DFT results

Crystal  Space group  System  Functional  Bulk modulus B [GPa]
RbCo2TeO6  Ama2  -  r2SCAN+rVV10  66
HfCrGe  I4/mmm  no spin  r2SCAN  170
LaScS3  Pnma  -  PBE  73
TiBeGe  I4/mmm  -  r2SCAN  132
α-LiGaO2  R-3m  -  PBE  124
Pb3C12ClF5  P1  -  r2SCAN+rVV10  86
VCr2B2C  Cmmm  -  r2SCAN  275
Be3SiO5  P21  -  r2SCAN  133
Hf3Te2  I4/mmm  -  r2SCAN+rVV10  56
CaAuCd  P-62m  -  r2SCAN  60
Pd4CuHg2Sn  Cmmm  -  r2SCAN  136
Ni3CuBe2Si2  P-4m2  -  r2SCAN  202
La2Ni2Zn  Immm  -  r2SCAN  75
ReNF  Pna21  no spin  r2SCAN  209
cubic perovskite CsCdBr3  Pm-3m  -  r2SCAN  29
EuV2Os4Si2  I4/mmm  -  r2SCAN  189